Relaxed structures from a DFT study of interstitial H near the interface of orthorhombic Hf0.5Zr0.5O2(100) on amorphous Al2O3

They can include metastable forms and reference structures, such as a clean host or a free molecule. Learned potentials proposed many of the starting structures, and made any amorphous part.

A periodic cell (Al54HHf25O181Zr25, charge -1), relaxed in r2SCAN:
286
Lattice="11.3069 0 0 0.0483 11.343 0 0 0 24.4208" pbc="T T T"
O 7.104 3.955 0.039
O 6.187 1.58 0.057
O 3.613 8.162 0.111
O 7.53 8.666 0.121
O 4.49 10.743 0.075
O 1.38 3.403 0.152
O 4.678 4.471 0.196
O 8.614 6.104 0.183
O 10.08 10.065 0.376
O 8.956 2.157 0.478
O 11.125 6.444 0.509
O 1.808 10.977 0.514
Zr 6.421 11.096 0.936
Zr 1.905 1.652 1.135
Zr 4.13 6.368 1.071
Zr 8.835 4.246 1.183
Zr 11.089 8.302 1.241
Hf 5.535 3.03 1.438
Hf 1.083 5.062 1.434
Hf 9.876 0.6 1.537
Hf 7.511 7.174 1.54
Hf 3.241 9.722 1.454
O 3.79 1.753 1.755
O 8.172 10.936 1.948
O 10.651 4.037 2.051
O 1.551 8.563 2.057
O 5.881 6.1 2.257
O 9.432 7.905 2.42
O 0.419 1.127 2.49
O 7.274 3.399 2.545
O 2.786 5.657 2.547
O 5.08 10.23 2.456
O 6.076 1.198 2.663
O 3.873 8.012 2.736
O 1.658 3.396 2.763
O 8.319 5.659 2.815
O 10.579 10.264 2.854
O 0.361 6.39 3.106
O 7.085 8.565 3.075
O 2.644 10.897 3.12
O 9.39 1.749 3.184
O 4.793 3.847 3.178
Zr 4.357 0.634 3.685
Zr 8.808 9.648 3.705
Zr 11.133 2.888 3.76
Zr 2.12 7.411 3.786
Hf 7.571 1.83 4.043
Zr 6.413 5.087 3.98
Hf 9.841 6.337 4.064
Hf 5.334 8.721 4.082
Hf 0.819 10.895 4.111
Hf 3.048 4.013 4.225
O 3.085 1.951 4.543
O 9.918 4.316 4.618
O 0.936 8.844 4.633
O 7.702 11.112 4.606
O 5.517 6.779 4.706
O 0.152 1.264 5.131
O 9.211 8.077 5.082
O 4.688 10.426 5.134
O 7.033 3.467 5.157
O 2.466 5.801 5.177
O 5.775 1.333 5.33
O 1.094 3.591 5.307
O 8.053 5.825 5.417
O 3.542 8.163 5.375
O 10.358 10.354 5.427
O 4.832 4.55 5.593
O 8.872 1.984 5.823
O 11.135 6.538 5.806
O 6.653 8.909 5.811
O 2.078 11.078 5.845
H 3.094 3.485 6.231
Zr 1.98 1.881 6.382
Zr 8.752 4.068 6.395
Zr 4.262 6.445 6.396
Zr 11.023 8.609 6.387
Zr 6.521 10.943 6.389
Hf 10.025 0.611 6.714
Hf 5.453 2.895 6.711
Hf 0.995 5.135 6.727
Hf 7.767 7.444 6.701
Hf 3.262 9.739 6.746
O 3.833 1.581 7.286
O 10.58 3.996 7.313
O 6.087 6.354 7.302
O 1.55 8.572 7.283
O 8.337 10.825 7.308
O 7.222 3.428 7.738
O 2.78 5.669 7.722
O 0.483 1.13 7.759
O 9.534 7.951 7.759
O 5.081 10.203 7.814
O 6.18 1.164 8.021
O 8.454 5.672 8.004
O 3.912 7.983 8.012
O 10.677 10.201 8.028
O 1.587 3.414 8.077
O 4.862 3.992 8.421
O 0.392 6.296 8.449
O 9.401 1.777 8.48
O 7.19 8.531 8.476
O 2.702 10.77 8.535
Zr 4.407 0.58 9.041
Zr 6.628 5.174 8.998
Zr 2.136 7.401 9.006
Zr 11.097 2.87 9.056
Zr 8.862 9.726 9.067
Hf 9.891 6.401 9.339
Hf 0.835 10.839 9.293
Hf 7.608 1.864 9.403
Hf 3.089 4.034 9.361
Hf 5.402 8.587 9.399
O 5.366 6.539 9.838
O 3.192 1.979 9.921
O 0.941 8.82 9.916
O 10.069 4.384 10.008
O 7.722 11.187 9.972
O 0.186 1.196 10.335
O 7.011 3.595 10.348
O 2.434 5.743 10.257
O 9.314 8.12 10.417
O 4.757 10.33 10.53
O 8.057 5.901 10.551
O 10.312 10.446 10.63
O 5.743 1.359 10.71
O 1.312 3.489 10.735
O 3.529 8.071 10.68
O 6.795 8.901 11.025
O 8.895 2.035 11.169
O 4.366 4.238 11.206
O 11.127 6.619 11.188
O 2.119 10.924 11.208
Zr 1.893 1.568 11.531
Zr 4.114 6.285 11.645
Zr 11.074 8.767 11.644
Zr 8.632 4.177 11.654
Zr 6.537 10.873 11.7
Hf 0.808 5.069 11.895
Hf 7.897 7.431 11.963
Hf 3.408 9.554 12.117
Hf 10.029 0.628 12.161
Hf 5.345 2.749 12.2
O 5.92 6.846 12.35
O 10.462 4.13 12.666
O 2.361 5.934 12.749
O 8.458 10.692 12.706
O 3.439 1.983 12.765
O 1.516 8.545 12.799
O 0.402 1.647 12.949
O 7.097 3.409 12.973
O 8.338 5.724 13.112
O 9.69 8.097 13.136
O 11.123 10.369 13.119
O 6.122 0.933 13.212
O 5.218 9.806 13.212
O 3.827 7.718 13.451
O 7.402 8.271 13.839
O 9.428 1.982 13.913
O 1.376 3.878 13.925
Al 5.643 7.816 13.896
O 2.878 10.458 13.907
Al 10.971 2.984 13.953
O 4.418 3.827 14.127
Al 2.117 7.176 14.055
Al 8.692 9.523 14.077
Al 2.905 2.913 14.188
Al 1.208 9.929 14.193
Al 7.916 2.735 14.362
O 0.317 6.378 14.476
Al 10.185 7.364 14.744
Al 6.406 0.336 14.838
Al 7.693 5.749 14.754
O 5.943 6.095 14.801
Al 4.227 9.956 15.007
Al 4.484 5.191 15.201
O 1.585 8.437 15.298
O 7.793 10.563 15.264
O 8.098 4.146 15.423
Al 0.972 4.968 15.408
O 2.765 5.833 15.368
O 10.043 9.061 15.411
O 6.995 1.821 15.499
O 5.283 8.531 15.501
O 2.374 2.107 15.559
O 10.81 3.872 15.598
O 0.781 10.987 15.64
O 8.928 6.611 15.744
O 5.075 11.329 15.812
Al 1.666 0.911 16.508
O 3.248 9.938 16.528
Al 11.028 9.969 16.592
Al 9.374 3.988 16.665
O 4.453 4.893 16.954
Al 6.125 8.149 17.006
Al 2.22 8.645 16.956
Al 8.221 10.305 16.959
Al 7.326 1.987 17.195
O 1.171 5.229 17.228
O 9.078 2.325 17.28
O 7.863 8.633 17.336
O 6.654 6.46 17.432
O 9.823 10.905 17.446
Al 2.928 5.665 17.474
Al 4.346 11.004 17.496
O 0.473 1.398 17.746
Al 8.562 6.885 17.678
O 7.303 0.292 17.754
O 3.098 7.385 17.776
O 0.727 9.177 17.82
O 2.792 0.636 17.858
O 6.445 3.221 17.91
Al 5.943 4.862 17.916
O 5.348 9.42 17.932
O 8.989 5.08 17.995
Al 10.117 1.202 18.204
O 10.335 7.157 18.255
Al 0.215 5.852 18.598
O 5.06 0.297 19.008
Al 1.641 1.087 19.174
O 3.109 5.345 19.299
Al 0.045 8.339 19.311
Al 6.892 0.099 19.468
O 1.215 6.998 19.49
Al 4.995 9.22 19.616
O 1.666 2.844 19.744
O 5.856 4.946 19.681
O 7.981 6.809 19.727
O 10.186 2.105 19.768
O 10.847 4.734 19.779
Al 3.056 7.239 19.77
O 3.216 9.202 19.837
O 4.989 7.48 19.871
O 8.759 0.162 20.029
Al 9.035 5.136 19.968
O 0.521 11.185 19.973
O 9.825 8.9 20.139
Al 3.045 3.881 20.244
O 4.441 2.832 20.321
O 8.116 3.693 20.307
Al 4.437 1.077 20.449
O 6.799 1.627 20.358
Al 0.071 3.196 20.413
Al 6.305 6.464 20.358
O 6.417 10.007 20.355
O 2.755 0.544 20.508
Al 6.268 3.376 20.467
Al 8.589 1.966 20.634
Al 10.24 10.592 20.665
Al 2.051 10.239 20.75
O 0.823 8.935 20.975
Al 8.907 7.695 21.158
O 9.307 5.982 21.578
O 3.033 7.166 21.805
O 2.507 4.292 21.933
O 5 0.285 21.96
O 7.734 8.699 22.045
O 0.202 2.754 22.118
O 6.403 6.255 22.096
Al 6.323 10.283 22.109
O 6.226 3.515 22.274
O 8.734 2.054 22.396
O 0.461 6.341 22.438
Al 0.272 8.1 22.415
O 2.782 10.092 22.415
O 10.298 10.565 22.413
O 5.295 8.88 22.557
Al 2.122 5.895 22.652
Al 3.59 8.547 22.81
Al 1.781 2.974 22.911
O 9.864 7.981 22.897
Al 3.642 0.133 23.111
Al 6.591 7.775 23.141
Al 10.049 5.983 23.315
O 2.727 1.595 23.369
Al 7.292 2.487 23.392
Al 10.171 2.464 23.428
Al 6.038 4.97 23.407
Al 8.841 9.567 23.424
O 7.438 10.86 23.381
O 10.012 4.212 23.778
O 0.818 8.925 23.832
Al 0.251 10.667 23.822
O 11.14 1.091 24.229
O 2.408 5.825 24.38
O 5.925 6.677 24.365

A periodic cell (Al54HHf25O181Zr25, net moment 1 μB), relaxed in r2SCAN:
286
Lattice="11.3069 0 0 0.0483 11.343 0 0 0 24.4208" pbc="T T T"
O 7.105 3.962 0.02
O 6.192 1.599 0.075
O 1.377 3.419 0.144
O 8.613 6.131 0.146
O 3.612 8.19 0.106
O 7.513 8.709 0.113
O 4.483 10.781 0.086
O 4.69 4.489 0.216
O 10.076 10.088 0.381
O 8.993 2.184 0.501
O 11.124 6.461 0.505
O 1.812 10.993 0.516
Zr 6.419 11.101 0.937
Zr 4.14 6.398 1.047
Zr 1.901 1.661 1.123
Zr 8.854 4.261 1.131
Zr 11.098 8.326 1.23
Hf 5.539 3.046 1.446
Hf 1.078 5.08 1.402
Hf 9.869 0.618 1.543
Hf 7.55 7.229 1.499
Hf 3.25 9.74 1.455
O 3.782 1.822 1.791
O 10.647 4.055 2.049
O 8.161 10.956 1.97
O 1.546 8.606 2.064
O 5.931 6.181 2.219
O 9.44 7.931 2.416
O 0.407 1.144 2.482
O 7.303 3.419 2.548
O 2.796 5.648 2.52
O 5.085 10.222 2.463
O 6.059 1.223 2.693
O 1.631 3.405 2.75
O 3.866 8.005 2.725
O 8.37 5.68 2.781
O 10.566 10.284 2.87
O 0.375 6.414 3.091
O 7.097 8.549 3.107
O 2.639 10.938 3.118
O 9.38 1.767 3.211
O 4.873 3.942 3.205
Zr 4.332 0.659 3.707
Zr 11.13 2.912 3.74
Zr 8.792 9.678 3.726
Zr 2.12 7.44 3.791
Zr 6.592 5.143 3.852
Hf 7.55 1.841 4.072
Hf 3.071 4.091 4.096
Hf 9.878 6.388 4.064
Hf 5.33 8.654 4.088
Hf 0.808 10.893 4.102
O 3.122 2.028 4.6
O 9.982 4.343 4.638
O 0.943 8.868 4.645
O 7.695 11.133 4.646
O 5.434 6.617 4.687
O 0.118 1.291 5.111
O 2.416 5.829 5.13
O 9.217 8.107 5.089
O 4.692 10.386 5.113
O 6.952 3.55 5.186
O 5.753 1.348 5.363
O 1.257 3.589 5.354
O 8.096 5.845 5.37
O 3.554 8.138 5.381
O 10.362 10.376 5.445
O 8.821 2.022 5.837
O 4.353 4.297 5.819
O 11.128 6.566 5.805
O 6.614 8.838 5.819
O 2.1 11.112 5.841
Zr 1.785 1.83 6.347
Zr 8.773 4.101 6.406
Zr 4.226 6.375 6.41
Zr 11.014 8.636 6.415
Zr 6.424 10.915 6.417
Hf 9.903 0.587 6.748
Hf 5.565 2.949 6.724
Hf 0.967 5.16 6.723
Hf 7.768 7.422 6.714
H 4.059 0.901 6.8
Hf 3.299 9.715 6.772
O 3.746 1.775 7.207
O 6.091 6.215 7.236
O 10.604 3.963 7.288
O 1.539 8.605 7.308
O 8.276 10.802 7.342
O 0.413 1.084 7.726
O 2.738 5.633 7.717
O 7.296 3.415 7.778
O 9.543 7.934 7.763
O 5.165 10.022 7.931
O 6.115 1.174 8.032
O 1.628 3.352 8.02
O 8.478 5.659 7.983
O 3.896 7.915 8.009
O 10.625 10.185 8.051
O 0.385 6.277 8.448
O 9.389 1.76 8.502
O 4.904 3.953 8.473
O 7.208 8.389 8.511
O 2.704 10.787 8.519
Zr 6.646 5.16 9.019
Zr 2.134 7.372 9.017
Zr 4.411 0.477 9.088
Zr 11.107 2.847 9.057
Zr 8.819 9.685 9.105
Hf 0.817 10.791 9.293
Hf 7.589 1.847 9.432
Hf 3.108 3.992 9.359
Hf 9.893 6.39 9.354
Hf 5.405 8.539 9.442
O 5.353 6.483 9.83
O 3.212 1.942 9.895
O 0.941 8.797 9.923
O 10.072 4.356 9.989
O 7.71 11.172 9.981
O 0.205 1.17 10.3
O 2.442 5.711 10.253
O 7.002 3.581 10.373
O 9.33 8.098 10.439
O 8.073 5.883 10.552
O 4.756 10.305 10.578
O 10.312 10.427 10.645
O 5.762 1.331 10.74
O 1.316 3.459 10.701
O 3.531 8.044 10.678
O 6.837 8.899 11.013
O 8.896 2.014 11.174
O 4.352 4.208 11.221
O 11.14 6.593 11.186
O 2.121 10.893 11.198
Zr 1.906 1.535 11.515
Zr 8.637 4.157 11.665
Zr 4.111 6.253 11.652
Zr 11.079 8.751 11.664
Zr 6.541 10.861 11.736
Hf 0.822 5.04 11.882
Hf 7.907 7.415 11.978
Hf 3.407 9.523 12.137
Hf 10.029 0.61 12.176
Hf 5.355 2.734 12.215
O 5.92 6.855 12.334
O 10.469 4.113 12.655
O 2.356 5.923 12.745
O 8.464 10.682 12.726
O 3.438 1.964 12.757
O 1.521 8.53 12.806
O 0.408 1.638 12.926
O 7.112 3.388 12.983
O 8.336 5.708 13.114
O 9.697 8.084 13.15
O 11.133 10.358 13.127
O 6.118 0.917 13.238
O 5.225 9.776 13.217
O 3.826 7.696 13.45
O 7.407 8.257 13.847
O 9.44 1.97 13.92
Al 10.983 2.972 13.949
O 1.379 3.869 13.912
Al 5.641 7.812 13.896
O 2.885 10.449 13.911
O 4.421 3.813 14.119
Al 2.115 7.161 14.063
Al 8.692 9.511 14.099
Al 2.906 2.9 14.176
Al 1.214 9.923 14.207
Al 7.931 2.73 14.379
O 0.325 6.371 14.485
Al 7.695 5.75 14.76
O 5.943 6.086 14.787
Al 10.2 7.362 14.762
Al 6.413 0.34 14.866
Al 4.231 9.952 15.02
Al 4.488 5.178 15.196
O 1.59 8.431 15.302
O 7.794 10.56 15.28
O 8.101 4.148 15.431
Al 0.978 4.957 15.409
O 2.769 5.818 15.364
O 10.048 9.061 15.42
O 6.998 1.828 15.516
O 5.279 8.523 15.504
O 2.372 2.106 15.552
O 10.816 3.866 15.592
O 0.784 10.988 15.644
O 8.935 6.609 15.748
O 5.074 11.329 15.821
Al 1.672 0.913 16.509
O 3.246 9.944 16.534
Al 11.028 9.976 16.601
Al 9.384 3.998 16.665
O 4.458 4.885 16.948
Al 6.126 8.152 17.009
Al 2.221 8.647 16.96
Al 8.222 10.31 16.977
Al 7.332 1.997 17.21
O 1.175 5.229 17.229
O 9.083 2.337 17.278
O 7.865 8.635 17.341
O 6.657 6.461 17.422
Al 2.933 5.664 17.469
O 9.826 10.914 17.457
Al 4.346 11.009 17.501
O 0.481 1.411 17.744
Al 8.565 6.891 17.68
O 7.309 0.302 17.765
O 3.103 7.385 17.771
O 0.731 9.183 17.824
O 2.796 0.645 17.861
O 6.447 3.219 17.947
Al 5.947 4.865 17.909
O 5.353 9.429 17.929
O 8.987 5.084 17.997
Al 10.126 1.218 18.195
O 10.34 7.159 18.256
Al 0.225 5.858 18.6
O 5.061 0.298 19.014
Al 1.646 1.099 19.174
O 3.111 5.353 19.294
Al 0.048 8.345 19.31
Al 6.895 0.107 19.478
O 1.22 7.007 19.493
Al 4.995 9.237 19.613
O 1.663 2.853 19.744
O 5.852 4.964 19.671
O 7.982 6.825 19.714
O 10.179 2.106 19.767
O 10.848 4.739 19.777
Al 3.062 7.249 19.758
O 3.215 9.216 19.832
O 4.989 7.496 19.866
Al 9.037 5.142 19.958
O 0.524 11.2 19.974
O 8.746 0.166 20.057
O 9.829 8.914 20.133
Al 3.043 3.89 20.236
O 4.438 2.843 20.304
O 8.115 3.703 20.313
Al 6.307 6.479 20.339
Al 4.439 1.091 20.446
O 6.792 1.636 20.369
Al 0.067 3.199 20.406
Al 6.263 3.387 20.435
O 6.414 10.016 20.361
O 2.757 0.559 20.514
Al 8.584 1.973 20.64
Al 2.051 10.254 20.745
Al 10.241 10.605 20.661
O 0.824 8.95 20.973
Al 8.905 7.712 21.141
O 9.313 6.003 21.562
O 3.039 7.18 21.8
O 2.506 4.303 21.928
O 5 0.311 21.967
O 7.743 8.721 22.043
O 0.196 2.758 22.114
O 6.42 6.272 22.074
Al 6.32 10.31 22.108
O 6.195 3.538 22.256
O 8.716 2.071 22.409
O 0.464 6.36 22.435
Al 0.273 8.12 22.41
O 2.78 10.108 22.415
O 10.295 10.579 22.413
Al 2.125 5.91 22.635
O 5.293 8.906 22.556
Al 3.59 8.563 22.799
Al 1.776 2.986 22.9
O 9.867 7.999 22.897
Al 3.636 0.151 23.105
Al 6.588 7.793 23.112
Al 10.054 6.01 23.286
O 2.724 1.612 23.38
Al 7.242 2.503 23.35
Al 10.169 2.472 23.423
Al 6.039 4.993 23.39
Al 8.848 9.597 23.404
O 7.435 10.888 23.381
O 10.025 4.233 23.762
O 0.816 8.944 23.832
Al 0.25 10.687 23.819
O 11.146 1.104 24.226
O 5.912 6.694 24.326
O 2.416 5.847 24.366

A periodic cell (Al54HHf25O181Zr25, charge +1), relaxed in r2SCAN:
286
Lattice="11.3069 0 0 0.0483 11.343 0 0 0 24.4208" pbc="T T T"
O 7.103 3.961 0.021
O 6.181 1.603 0.055
O 8.608 6.122 0.143
O 3.605 8.201 0.132
O 7.506 8.703 0.116
O 4.47 10.781 0.108
O 1.379 3.412 0.152
O 4.684 4.484 0.209
O 10.071 10.084 0.371
O 8.989 2.181 0.5
O 11.118 6.44 0.512
O 1.8 10.985 0.563
Zr 6.418 11.1 0.9
Zr 4.129 6.388 1.047
Zr 1.902 1.66 1.128
Zr 8.867 4.258 1.128
Zr 11.086 8.312 1.211
Hf 5.561 3.058 1.436
Hf 1.069 5.065 1.408
Hf 9.846 0.618 1.513
Hf 7.527 7.202 1.484
Hf 3.235 9.741 1.483
O 3.79 1.8 1.813
O 8.148 10.935 1.947
O 10.65 4.028 2.065
O 1.523 8.612 2.075
O 5.919 6.128 2.212
O 9.422 7.916 2.404
O 0.392 1.114 2.473
O 2.794 5.624 2.522
O 5.073 10.238 2.5
O 7.323 3.419 2.55
O 6.109 1.231 2.658
O 3.85 8.002 2.747
O 1.632 3.368 2.773
O 8.368 5.675 2.786
O 10.518 10.249 2.832
O 0.371 6.402 3.093
O 7.057 8.523 3.098
O 9.401 1.74 3.216
O 4.882 3.899 3.221
O 2.636 10.928 3.222
Zr 4.408 0.694 3.67
Zr 8.739 9.636 3.684
Zr 11.139 2.887 3.775
Zr 2.097 7.426 3.796
Zr 6.597 5.13 3.862
Hf 0.682 10.885 4.021
Hf 7.573 1.857 4.068
Hf 3.073 4.076 4.097
Hf 9.873 6.378 4.064
Hf 5.297 8.668 4.106
O 3.164 1.994 4.643
O 0.934 8.868 4.64
O 7.703 11.118 4.615
O 10.007 4.341 4.652
O 5.441 6.615 4.686
O 0.195 1.267 5.125
O 2.422 5.817 5.122
O 9.213 8.108 5.088
H 2.76 10.985 5.064
O 6.952 3.537 5.191
O 4.647 10.414 5.17
O 5.809 1.315 5.343
O 1.311 3.572 5.4
O 8.105 5.84 5.377
O 3.562 8.113 5.407
O 10.382 10.385 5.428
O 8.864 2.019 5.82
O 4.342 4.27 5.835
O 11.138 6.577 5.805
O 6.617 8.86 5.806
O 2.147 11.031 5.827
Zr 1.958 1.877 6.434
Zr 8.761 4.091 6.416
Zr 4.244 6.327 6.408
Zr 11.021 8.635 6.406
Zr 6.521 10.916 6.39
Hf 9.996 0.617 6.731
Hf 5.512 2.87 6.75
Hf 0.967 5.165 6.726
Hf 7.777 7.425 6.716
Hf 3.36 9.592 6.868
O 6.099 6.241 7.242
O 3.796 1.704 7.3
O 10.605 3.971 7.293
O 1.557 8.58 7.313
O 8.33 10.814 7.302
O 0.502 1.081 7.715
O 2.737 5.66 7.717
O 7.284 3.399 7.77
O 9.543 7.947 7.765
O 5.115 10.169 7.86
O 6.159 1.15 8.027
O 1.636 3.384 8.049
O 8.473 5.669 7.989
O 3.93 7.929 8.035
O 10.664 10.201 8.034
O 9.427 1.752 8.486
O 4.911 3.977 8.483
O 0.385 6.279 8.459
O 7.191 8.478 8.469
O 2.715 10.785 8.498
Zr 6.648 5.157 9.023
Zr 2.123 7.363 9.045
Zr 4.415 0.58 9.071
Zr 11.121 2.867 9.068
Zr 8.862 9.71 9.095
Hf 0.843 10.809 9.307
Hf 7.626 1.851 9.427
Hf 3.124 3.998 9.384
Hf 9.893 6.394 9.366
Hf 5.431 8.566 9.457
O 5.39 6.523 9.838
O 3.204 1.96 9.94
O 0.942 8.802 9.922
O 10.074 4.359 9.993
O 7.718 11.169 9.968
O 0.214 1.187 10.296
O 2.456 5.716 10.259
O 7.028 3.584 10.36
O 9.318 8.114 10.43
O 4.753 10.329 10.537
O 8.08 5.89 10.557
O 10.319 10.44 10.638
O 5.751 1.352 10.721
O 1.316 3.474 10.73
O 3.539 8.053 10.681
O 6.814 8.897 11.02
O 8.901 2.013 11.166
O 4.372 4.222 11.221
O 11.139 6.601 11.187
O 2.116 10.906 11.191
Zr 1.884 1.545 11.55
Zr 8.632 4.164 11.674
Zr 4.119 6.269 11.662
Zr 11.076 8.759 11.668
Zr 6.528 10.87 11.725
Hf 0.814 5.048 11.911
Hf 7.907 7.419 11.986
Hf 3.404 9.537 12.131
Hf 10.012 0.611 12.193
Hf 5.342 2.739 12.236
O 5.925 6.852 12.346
O 10.46 4.115 12.665
O 2.366 5.928 12.747
O 8.455 10.681 12.72
O 3.433 1.971 12.772
O 1.521 8.537 12.799
O 0.391 1.637 12.947
O 7.106 3.395 12.982
O 8.332 5.714 13.119
O 9.694 8.088 13.146
O 11.129 10.362 13.125
O 6.119 0.926 13.229
O 5.219 9.797 13.194
O 3.828 7.71 13.447
O 7.402 8.265 13.849
O 9.423 1.975 13.919
O 1.373 3.875 13.912
Al 5.64 7.812 13.903
O 2.878 10.457 13.905
Al 10.97 2.977 13.963
O 4.422 3.82 14.12
Al 2.118 7.166 14.064
Al 8.684 9.517 14.104
Al 2.903 2.912 14.191
Al 1.21 9.929 14.211
Al 7.919 2.741 14.386
O 0.324 6.373 14.471
Al 7.692 5.76 14.769
O 5.938 6.095 14.794
Al 10.201 7.368 14.762
Al 6.406 0.348 14.864
Al 4.22 9.962 15.022
Al 4.485 5.185 15.202
O 1.586 8.435 15.299
O 7.79 10.572 15.277
O 8.094 4.157 15.434
Al 0.974 4.965 15.414
O 2.766 5.824 15.361
O 10.046 9.07 15.415
O 6.981 1.84 15.518
O 5.277 8.539 15.498
O 2.362 2.12 15.563
O 10.81 3.874 15.596
O 0.779 10.995 15.644
O 8.936 6.616 15.749
O 5.065 11.338 15.816
Al 1.668 0.918 16.515
O 3.237 9.951 16.532
Al 11.022 9.985 16.603
Al 9.377 4.005 16.67
O 4.453 4.889 16.952
Al 6.121 8.159 17.006
Al 2.214 8.651 16.961
Al 8.215 10.319 16.977
Al 7.321 2.004 17.213
O 1.171 5.237 17.23
O 9.074 2.342 17.276
O 7.86 8.643 17.337
O 6.652 6.468 17.419
Al 2.93 5.668 17.479
O 9.819 10.922 17.457
Al 4.34 11.014 17.502
O 0.477 1.414 17.748
Al 8.56 6.899 17.683
O 7.299 0.309 17.766
O 3.098 7.391 17.773
O 0.723 9.187 17.822
O 2.792 0.649 17.866
Al 5.943 4.872 17.911
O 5.343 9.432 17.925
O 6.44 3.223 17.961
O 8.975 5.09 17.999
Al 10.121 1.226 18.191
O 10.335 7.162 18.26
Al 0.221 5.862 18.604
O 5.054 0.292 19.02
Al 1.643 1.102 19.18
O 3.106 5.359 19.302
Al 0.044 8.349 19.311
Al 6.89 0.107 19.479
O 1.215 7.011 19.498
Al 4.985 9.244 19.609
O 1.66 2.856 19.747
O 5.846 4.972 19.672
O 7.972 6.832 19.715
O 10.173 2.106 19.768
O 10.842 4.74 19.776
Al 3.056 7.257 19.762
O 3.208 9.222 19.839
O 4.979 7.504 19.872
Al 9.03 5.143 19.954
O 0.522 11.203 19.98
O 8.737 0.166 20.061
O 9.826 8.916 20.137
Al 3.04 3.893 20.238
O 4.434 2.845 20.303
O 8.11 3.703 20.311
Al 6.297 6.486 20.341
Al 4.437 1.093 20.449
O 6.783 1.634 20.374
Al 0.062 3.2 20.404
Al 6.257 3.389 20.419
O 6.412 10.011 20.358
O 2.754 0.565 20.527
Al 8.577 1.972 20.637
Al 10.236 10.609 20.66
Al 2.045 10.259 20.752
O 0.821 8.953 20.977
Al 8.895 7.712 21.133
O 9.306 6.005 21.561
O 3.033 7.186 21.817
O 2.507 4.299 21.937
O 5.001 0.309 21.973
O 7.74 8.723 22.046
O 0.197 2.755 22.114
O 6.411 6.279 22.078
Al 6.32 10.304 22.1
O 6.191 3.548 22.247
O 8.71 2.071 22.408
O 0.458 6.355 22.439
Al 0.27 8.116 22.407
O 2.768 10.114 22.431
O 10.29 10.575 22.413
Al 2.12 5.907 22.639
O 5.285 8.914 22.572
Al 3.58 8.569 22.816
Al 1.777 2.979 22.902
O 9.866 7.993 22.91
Al 3.641 0.149 23.109
Al 6.579 7.797 23.113
Al 7.229 2.511 23.329
Al 10.049 6.004 23.275
O 2.718 1.603 23.404
Al 10.168 2.468 23.411
Al 6.034 4.995 23.383
Al 8.847 9.587 23.399
O 7.43 10.885 23.382
O 10.026 4.227 23.762
O 0.815 8.939 23.834
Al 0.246 10.68 23.814
O 11.145 1.099 24.22
O 5.904 6.697 24.334
O 2.407 5.846 24.374
